First-principles data

According to the study of a defect in HSE06 (with r2SCAN+rVV10's lattice and size correction), Te-site Sb (Sb_Te) in B3 beryllium telluride has a defect's acceptor level by HSE06, above the valence-band top of 0.50 eV and a defect's deepest level by HSE06, from the nearer band edge of 0.50 eV.

According to the study of a defect in HSE06 (with r2SCAN+rVV10's lattice and size correction), a Te monovacancy (V_Te) in ordered Bi2Te2.5S0.5 [Cm] has a defect's acceptor level by HSE06, above the valence-band top of 0.64 eV, a distance of the anion vacancy's deepest level from a band edge, by HSE06 of 0.21 eV and a defect's donor level by HSE06, below the conduction-band bottom of 0.21 eV.

According to the study of a defect in HSE06 (with r2SCAN+rVV10's lattice and size correction), a H interstitial (H_i) in Y2Te5O13 [P-1] has a defect's acceptor level by HSE06, above the valence-band top of 3.07 eV, a defect's deepest level by HSE06, from the nearer band edge of 1.21 eV, an interstitial hydrogen's donor level below the conduction-band bottom, by HSE06 of 1.21 eV and a formation energy of interstitial H⁺ at the valence-band top, from H2 gas, by HSE06 of -1.88 eV.

At the the study of a defect in HSE06 (with r2SCAN's lattice and size correction) level, Li-site Mg (Mg_Li) in AlLiGeSiN4 [I-4] shows a defect's acceptor level by HSE06, above the valence-band top of 4.83 eV.